Calculated properties

compound & space group & system & theory & remark & specific surface energy [J m-2] \\
\hline
WFe$_{2}$Al(110) surface & #123 & t$_{film}$ = 12.1 Å & optB86b-vdW & doubtful: it includes the strain energy of another functional's geometry & 2.77 \\
ThIrBi(110) surface & #216 & t$_{film}$ = 7.2 Å & DFT (PBEsol) & - & 1.17 \\